Calculated properties

r²SCAN+SOC predicts that Ag on the Sn site (Ag_Sn) in L12 SnPt3 in Pm-3m (substituted fraction x = 1/8) has an electronic DOS in a window of about ±0.4 eV centered on the Fermi energy of 0.442 states/eV per atom.
GGA-PBEsol gives neutral Ga on the Rh site (Ga_Rh) in Ga3Rh2RuSc3 in P-62m (27-site supercell) an electronic DOS in a window of about ±0.4 eV centered on the Fermi energy of 0.654 states/eV per atom.